Calculated properties

When O at the Σ5 (210)[001] symmetric tilt grain boundary in bcc Mo (one solute atom per 0.89 nm²) is calculated with RPBE (remark: only its sign in r2SCAN was checked against measurements), the Rice-Wang embrittlement energy per solute atom, signed negative for embrittlers and positive for cohesion enhancers, solute at its lowest-energy site on either fracture surface is -2.32 eV. When O segregated at the Σ3 (112)[11̄0] symmetric tilt grain boundary in fcc Cu (area per solute atom of 0.63 nm²) is calculated with PBEsol (remark: only its sign in r2SCAN was checked against measurements), the Rice-Wang embrittlement energy per solute atom, signed negative for embrittlers and positive for cohesion enhancers, solute at its lowest-energy site on either fracture surface is -1.41 eV.